According to r2SCAN meta-GGA, Ir4Cu3CaO12 (space group Im-3, no. 204) (remark: the magnetic order is undecided) has a total magnetic moment per atom of 0.05 Bohr magnetons per atom.
According to r2SCAN meta-GGA, LaCo2Ge2 (space group I4/mmm) has an rms group velocity of electrons at the Fermi energy of 3.14 10⁵ m/s, an unscreened plasma frequency along a of 2.85 eV, an ωp (E ∥ b) of 2.85 eV and a ħω_p,c of 3.53 eV.
According to r2SCAN meta-GGA, Pt6La2Si (space group P-3m1, no. 164) has a total magnetic moment per atom of 0.00 Bohr magnetons per atom.
According to r2SCAN meta-GGA, Y5Sb4Se (space group Immm, no. 71) has a ΔEf of -1.54 eV atom⁻¹.
At the r2SCAN+rVV10 level, In3Y5 (space group P63/mcm, no. 193) shows a theoretical density of 5.64 g/cm3, an energy relative to the most stable decomposition products of 25 meV per atom, a cohesive energy of 4.25 eV atom⁻¹ and a Fermi-level density of states of 1.18 per eV per atom.
According to r2SCAN+rVV10, CdI2-type silicon disulfide(0001) (space group P-3m1, no. 164) has an E_vac − E_VBM of 6.76 eV.
According to r2SCAN meta-GGA, the (11-21) surface of RbP3O8 (space group P-3) has a surface energy per unit area of 0.54 J/m².
According to r2SCAN+rVV10, MgRuB (space group P6222) has a V/N of 13.5 Å³ per atom.
At the r2SCAN+rVV10 level, Mo3Li2S4 (space group P1, no. 1) shows a V/N of 16.2 Å³ per atom.
At the HSE06 hybrid DFT level, NaY(PO4)F (space group C2/m) shows a V/N of 12.1 Å³ per atom.
At the r2SCAN+rVV10 level, NbPr3O4Br6(10-10) (space group P63/m, no. 176) (remark: 4f levels left out) shows a semilocal EA of 5.23 eV and an IE (semilocal DFT) of 7.98 eV.
At the r2SCAN meta-GGA level, 6H-Ru2NiBa3O9(10-10) shows an E_ads(H) from r2SCAN of -0.95 eV, a *CO adsorption energy ΔE from r2SCAN of -0.82 eV and a difference in adsorption energy (H minus CO) at the r2SCAN level of -0.13 eV.